First-principles data

rev-vdW-DF2 gives LiAsO2 [P4/nmm, no. 129] (remark: doubtful) a harmonic average of the effective mass of holes over crystal directions of 0.326 m_0. LDA gives ordered Mg0.4Hg0.2Zn0.4Te [R3m, no. 160] a harmonic average of the effective mass of holes over crystal directions of 0.196 m_0. GGA-PBEsol predicts that SrBi2O6 [P-31m, no. 162] has a harmonic average of the effective mass of holes over crystal directions of 3.653 m_0. GGA-PBEsol gives Rb2MnI4 [I4/mmm, no. 139] (remark: not the ground state) a harmonic average of the effective mass of holes over crystal directions of 0.357 m_0, a G_VRH of 5.46 GPa, a polycrystalline Young's modulus (Hill) of 14.60 GPa, an elastic tensor component C11 of 27.83 GPa, an elastic tensor component C12 of 6.88 GPa and an elastic tensor component C13 of 9.52 GPa. TASK gives YHfNO2 [I212121, no. 24] (at 20 GPa) a harmonic average of the effective mass of holes over crystal directions of 1.011 m_0. TASK gives Ge4H11NO2Te [Pmn21, no. 31] a harmonic average of the effective mass of holes over crystal directions of 2.730 m_0. LAK gives ordered Ga0.6Al0.4P0.8Sb0.2 [R3m, no. 160] a harmonic average of the effective mass of holes over crystal directions of 0.225 m_0 and a median optical transition energy of 4.897 eV. rev-vdW-DF2 gives alpha-nitrogen (N) (at 1 GPa) (remark: doubtful: the pseudopotential, basis or grid may have caused an error) a harmonic average of the effective mass of holes over crystal directions of 6.787 m_0. MS-B86bl gives Ba4SbTe2Br [I4/mmm, no. 139] a harmonic average of the effective mass of holes over crystal directions of 0.459 m_0. rev-vdW-DF2 predicts that C2H7N3O2 [P-1, no. 2] (remark: doubtful) has a harmonic average of the effective mass of holes over crystal directions of 3.650 m_0. r2SCAN+D4 predicts that C6H8As2O4S [P21/m, no. 11] has a harmonic average of the effective mass of holes over crystal directions of 0.693 m_0. LDA gives C12H16Cl4N2O6Pt [P-1, no. 2] (remark: doubtful) a harmonic average of the effective mass of holes over crystal directions of 8.751 m_0. GGA-PBEsol gives WInO4 [P-3m1, no. 164] (-3% biaxial strain in the (10-10) plane) (remark: doubtful) a harmonic average of the effective mass of holes over crystal directions of 2.250 m_0. r2SCAN+D3(BJ) gives C2N4O4S3 [C2/c, no. 15] (at 3 GPa) a harmonic average of the effective mass of holes over crystal directions of 2.091 m_0. SCAN predicts that ScC3O6H3 [R3m, no. 160] (remark: doubtful) has a harmonic average of the effective mass of holes over crystal directions of 1.496 m_0. GGA-PBEsol predicts that ordered Mg0.4Zn0.6S0.2Te0.8 [R3m, no. 160] has a harmonic average of the effective mass of holes over crystal directions of 0.273 m_0. r²SCAN predicts that LaScAl2O6 [P4/mmm] (at 9 GPa) has a harmonic average of the effective mass of holes over crystal directions of 0.844 m_0. vdW-DF2 gives TiWO5 [Pmc21] (+1.5% uniaxial strain along [100]) (remark: doubtful) a harmonic average of the effective mass of holes over crystal directions of 4.535 m_0. GGA-PBEsol predicts that Ag2ZnGa2S5 [Cm, no. 8] (-1.5% biaxial strain in the (001) plane, other dimensions held) has a harmonic average of the effective mass of holes over crystal directions of 0.710 m_0, an E(ε) − E(0) of 5.004 meV/atom and an average of the two in-plane principal stresses (tension taken as positive) of -2.498 GPa. LDA predicts that cubic perovskite RbCaH3 (+1.6% biaxial strain in the (001) plane) (remark: doubtful) has a harmonic average of the effective mass of holes over crystal directions of 1.498 m_0. GGA-PBEsol predicts that Mg2Pb3S3Se2 [R-3m, no. 166] has a harmonic average of the effective mass of holes over crystal directions of 0.230 m_0 and a median optical transition energy of 3.533 eV. r2SCAN+rVV10 predicts that Hf2FePtSb2 [I-42d] (+1.2% biaxial strain in the (001) plane) (remark: doubtful) has a harmonic average of the effective mass of holes over crystal directions of 0.412 m_0. TPSS predicts that cubic Ba2BiTaO6 [Fm-3m, no. 225] has a harmonic average of the effective mass of holes over crystal directions of 0.364 m_0. r2SCAN+D3(BJ) gives ordered GaTe0.5S0.5 [R3m, no. 160] (-1% uniaxial strain along [1-100]) (remark: doubtful) a harmonic average of the effective mass of holes over crystal directions of 0.350 m_0. MS1 predicts that ZrO2 [P42/nmc, no. 137] (+1.5% shear strain between [001] and [110]) (remark: doubtful) has a harmonic average of the effective mass of holes over crystal directions of 1.517 m_0. r²SCAN gives C14H8O2 [P21/c, no. 14] (remark: doubtful) a harmonic average of the effective mass of holes over crystal directions of 7.458 m_0. SCAN predicts that Ne [Im-3m] (remark: doubtful) has a harmonic average of the effective mass of holes over crystal directions of 5.835 m_0. EV93 predicts that Sc3Y2Ga2N7 [R3m, no. 160] (+1.2% biaxial strain in the (0001) plane) has a harmonic average of the effective mass of holes over crystal directions of 0.545 m_0. mBEEF gives Ba2SnTe3 [P-3m1, no. 164] (remark: doubtful) a harmonic average of the effective mass of holes over crystal directions of 2.670 m_0. r²SCAN gives lithium niobate-type ZnGeO3 a harmonic average of the effective mass of holes over crystal directions of 2.461 m_0. rVV10 gives COSe [R3m, no. 160] a harmonic average of the effective mass of holes over crystal directions of 2.158 m_0. SG4 predicts that Sc2GeO5 [C2/c, no. 15] (-1% uniaxial strain along [010]) (remark: doubtful) has a harmonic average of the effective mass of holes over crystal directions of 2.800 m_0.